DFT results

dissociation of adsorbed CH2 into adsorbed CH and H on the Al/Ir-terminated IrAl(110) surface by RPBE//rev-vdW-DF2 => activation barrier from the adsorbed reactant 0.70 eV
reaction Al(dmap)Cl2* → Al(dmap)Cl* + Cl* on Al-terminated θ-CuAl2(001), dmap: 1-dimethylamino-2-propoxide by r²SCAN+rVV10//rev-vdW-DF2 (remark: the same calculation in rev-vdW-DF2 missed its lab check) => activation barrier from the adsorbed reactant 0.31 eV, energy of the transition state relative to the gas-phase reactant -1.58 eV
reaction MoH(EtCp)2* → MoH(EtCp)* + (EtCp)* on Mo(110) by optB88-vdW//rev-vdW-DF2 (remark: the same calculation in rev-vdW-DF2 missed its lab check) => activation barrier from the adsorbed reactant 0.19 eV
the reaction SiHN(C(CH3)(NCH3))(CH3)* → Me-amd* + SiH* on Sc/Si-terminated ScSi(010) (axes c < a < b), Me-amd: N,N'-dimethylacetamidinate by optB88-vdW//rev-vdW-DF2 (remark: the same calculation in rev-vdW-DF2 missed its lab check; the program warned about an electronic state) => activation barrier from the adsorbed reactant 0.03 eV